{"formula": "gaseous GeMe3(dmae)⁺", "case": "doublet, cation of: (2-dimethylaminoethoxy)trimethylgermane", "xc": "ωB97X-D3(BJ)", "charge on the Ge atom from Hirshfeld population analysis (HPA) [e]": 0.48, "charge per CH3 ligand (Hirshfeld) [e]": -0.04, "Hirshfeld charge on the 2-dimethylaminoethoxo ligand [e]": 0.65, "unpaired spin population on germanium from Hirshfeld analysis": 0.00, "Hirshfeld spin population on each methyl ligand": 0, "Hirshfeld spin population on the 2-dimethylaminoethoxo ligand": 0.99}
{"formula": "gaseous GeCl2(NH2)⁻", "case": "singlet, anion of: amidodichlorogermanium", "xc": "ωB97X-D3(BJ)", "charge on the Ge atom from Hirshfeld population analysis (HPA) [e]": 0.05, "minimum Hirshfeld atomic charge q(Cl) [e]": -0.42, "highest Hirshfeld charge on any Cl atom [e]": -0.37, "Hirshfeld fragment charge of the amide (NH2) ligand [e]": -0.26}